Calculated properties

gas-phase abstraction Ru(cymene)(tmm) + H → Ru(cyclo[C(CH(CH3)2)CHCHC(CH2)CHCH])(tmm) + H2, cymene: p-cymene, tmm: trimethylenemethane; ωB97X-D3(BJ); charge on Ru in the first product from Hirshfeld population analysis: 0.35 e; second-product H–H separation for the newly formed bond: 0.76 angstrom; Mayer bond order of the new H-H bond in the second product: 1.00
the gas-phase abstraction RuF5 + SiH3 → RuF4 + SiH3F; ωB97X-D3(BJ); charge on Ru in the first product from Hirshfeld population analysis: 0.99 e; d(Si–F) of the new bond in the second product: 1.61 angstrom; Mayer bond order (MBO) of the newly formed Si–F bond in the second product: 1.06; Hirshfeld charge at the Si center of the second product: 0.43 e
gas-phase abstraction Ru(PhEt)(chd) + CH3 → Ru(cyclo[C(CH2CH2)CHCHCHCHCH])(chd) + CH4, PhEt: ethylbenzene, chd: 1,3-cyclohexadiene; ωB97X-D3(BJ); charge on Ru in the first product from Hirshfeld population analysis: 0.32 e; d(C–H) of the new bond in the second product: 1.10 angstrom; Mayer bond order (MBO) of the newly formed C–H bond in the second product: 1.00; Hirshfeld charge at the C center of the second product: -0.17 e
gas-phase abstraction Ru(EtCp)(dmpd) + H → Ru(cyclo[C(CHCH3)CHCHCHCH])(dmpd) + H2, dmpd: 2,4-dimethylpentadienyl; ωB97X-D3(BJ); charge on Ru in the first product from Hirshfeld population analysis: 0.34 e; second-product H–H separation for the newly formed bond: 0.76 angstrom; Mayer bond order of the new H-H bond in the second product: 1.00
the gas-phase abstraction Ru(C2H5)Cp(CO)2 + Cl → Ru(C2H4)Cp(CO)2 + HCl; ωB97X-D3(BJ); charge on Ru in the first product from Hirshfeld population analysis: 0.32 e; d(Cl–H) of the new bond in the second product: 1.28 angstrom; Mayer bond order (MBO) of the newly formed Cl–H bond in the second product: 0.99; Hirshfeld charge at the Cl center of the second product: -0.13 e
gas-phase abstraction Ru(EtCp)2 + CH3 → Ru(cyclo[C(CH2CH2)CHCHCHCH])(EtCp) + CH4; ωB97X-D3(BJ); charge on Ru in the first product from Hirshfeld population analysis: 0.29 e; d(C–H) of the new bond in the second product: 1.10 angstrom; Mayer bond order (MBO) of the newly formed C–H bond in the second product: 1.00; Hirshfeld charge at the C center of the second product: -0.17 e